Formula; Symmetry; Case; Functional; a-axis length [Å]; c-axis length [Å]; ρ [g/cm^3]; Mean nearest-neighbour distance [Å]; Shortest Ti–X distance (X in the first shell) [Å]; First-shell Ti bond distance (max.) [Å]
Sb2TaTi5; P-4m2, No. 115; under uniaxial strain of -2% in the [001] direction; DFT (r2SCAN); 5.233; 5.142; 7.830; 2.666; 2.571; 3.231